DFT results

GGA-PBEsol gives Ge3SeTe2 (Pmmn) (+1% biaxial strain in the (100) plane) a volume of 25 Å³ per atom.

LDA gives In2SSe2 (R3m) (remark: doubtful: the gap is so narrow that the bands may be crossed or inverted) a theoretical smallest direct gap of 0.444 eV.

GGA-PBEsol gives a two-dimensional crystal of ScAlCl<sub>6</sub> (scandium aluminum chloride) (+1.5% in-plane biaxial strain) an ionization potential of 8.1 eV.

r²SCAN predicts that the Mg-Co-Ga compound Mg<sub>2</sub>Co<sub>2</sub>Ga<sub>3</sub> (C2/m) (biaxially strained by +2% in the (001) plane, cell otherwise fixed) has a density of states within about 0.2 eV of the Fermi level of 0.567 states/eV per atom, an energy relative to the unstrained cell of 6.200 meV/atom and a mean in-plane stress, positive in tension of 3.417 GPa.

GGA-PBEsol predicts that RaCrS2 (P4/nmm) (+4.5% biaxial strain in the (001) plane) has an energy relative to the unstrained cell of 42.08 meV/atom and a mean in-plane stress, positive in tension of 5.701 GPa.

vdW-DF3-opt2 gives Ge<sub>2</sub>CdO<sub>2</sub>I<sub>2</sub> (C2/m) a theoretical smallest direct gap of 1.885 eV.

GGA-PBEsol gives EuAg<sub>2</sub>Si<sub>2</sub> (europium silver silicide) (I4/mmm) (under biaxial strain of +1.6% in the (110) plane) a density of states within about 0.2 eV of the Fermi level of 1.417 states/eV per atom, a spin polarisation near the Fermi level of 80.29 %, a largest spin moment on one atom of 6.457 μB, an energy relative to the unstrained cell of 4.776 meV/atom and a mean in-plane stress, positive in tension of 2.701 GPa.

WC predicts that Ti<sub>6</sub>Ge<sub>2</sub>Ta (P-62m) has an energy of formation of -0.3 eV per atom.